{"formula": "amorphous InGaZnO4", "case": "O atom (bonded to 1 In and 2 Ga; 2.58 Å from the defect) at interstitial H (charge +1; as a hydroxyl; nearest metals Ga at 2.4 Å, Ga at 2.7 Å, Zn at 2.7 Å, Ga at 2.8 Å and Ga at 3.2 Å)", "xc": "HSE06 on r2SCAN geometries", "remark": "such values missed their lab check; a learned potential made the glass; includes a lasting rearrangement of the glass", "nuclear quadrupole coupling constant C_Q of ¹⁷O [MHz]": 5.10}